Calculated properties

[PBEsol] Cu2HgSnS2Se2 (Fmm2): calculated E_gap = 0.00 eV
[LDA] InGaPAs (R3m), -4.5% biaxial strain in the (0001) plane: strain energy Es = 48.21 meV atom⁻¹, direction-averaged in-plane stress σip (positive for tension) = -7.763 GPa
[r²SCAN] magnesium telluride (MgTe) (P42/mnm), pressure: 0.5 GPa: volume strain εV = -1.483 %
[PBEsol] Al1 Cd1 Cu1 Te3 (Cm) (remark: without LO-TO splitting): ω_max(Γ) = 320 cm^-1
[PBEsol] Pt2Ni2Cu3Ru (Fmmm): average volume per atom = 12.4 A^3/atom
[HSE06] Ti3 W5 (Pmm2): density of states within about 0.2 eV of the Fermi energy = 0.783 states/eV per atom
[PBEsol] ordered Mg0.6Zn0.4O (R-3m): softest optical mode frequency at q = 0 (negative if unstable) = 91.58 cm^-1, one-third of the trace of the high-frequency dielectric tensor = 3.841, average κL at 300 K = 9.638 W/m·K, phonon thermal conductivity κph in the plane normal to c at 300 K = 11.27 W/m·K, c-axis component of the lattice thermal conductivity tensor at 300 K = 6.373 W/m·K, mean κ_lat of the monoisotopic crystal at T = 300 K = 9.885 W/m·K
[PBEsol] Ca1 Ga2 Zn1 (R-3m): stiffness matrix element C13 = 32.12 GPa, stiffness matrix element C33 = 63.77 GPa, stiffness matrix element C44 = 35.11 GPa, orientationally averaged unscreened plasma frequency = 5.448 eV, ωp (basal plane) = 5.852 eV, free-carrier plasma energy in the c direction = 4.533 eV
[HSE06] Al2CO (R-3m), +3% biaxial strain in the (11-20) plane: average volume per atom = 10.3 A^3/atom
[rVV10] ruthenium(III) bromide (RuBr3) (C2/m) (remark: without LO-TO splitting): ω_max(Γ) = 222 cm^-1
[DD-RSH-CAM] As1 Au1 K1 Rb1 (Ama2), pressure: 1.5 GPa: calculated Eg (direct) = 2.060 eV
[r²SCAN+rVV10] S1 Sb1 (P-3m1): average volume per atom = 25.6 A^3/atom
[PET-OMAD-S (machine-learned potential)] monoclinic nickel diphosphide (C2/c): VRH shear modulus G = 64.86 GPa, VRH Young's modulus = 165.2 GPa, isotropic Poisson ratio (VRH) = 0.274, longitudinal wave velocity of the polycrystalline aggregate = 6.686 km/s, polycrystalline transverse sound velocity = 3.733 km/s, Debye temperature (elastic) = 509.2 K
[LDA] Cd3 Mg2 Te6 Zn1 (C222): effective mass of electrons = 0.09 m₀
[PET-OMat-S (machine-learned potential)] Cu5 In1 P1 (P4/mmm) (remark: without LO-TO splitting): ω_max(Γ) = 302 cm^-1
[AM05] LiZnAsO4 (I-4): effective mass of electrons = 0.46 m₀